Computed values

Q: What does PET-OMAD-S (machine-learned potential) give for InAl2P2Sb (Imm2, #44)?
A: The lowest optical phonon at the zone centre (negative if imaginary) is 56.57 cm⁻¹.

Q: What does r²SCAN give for YLuCu4O8 (I-4)?
A: The lattice constant a is 5.607 Å, the lattice constant c is 9.540 Å, the density is 7.153 g/cm³ and the mean distance to the nearest neighbour is 1.944 Å.

Task: estimate the LDA result for In2AlGa3Se6 (P-1, #2) (P-1 order with 40% unlike pairs).
Answer: computed band gap 0.80 eV

Task: estimate the DD-r²SCANH result for C4H5BrAtN3 (P-1, #2).
Answer: computed smallest direct gap 3.897 eV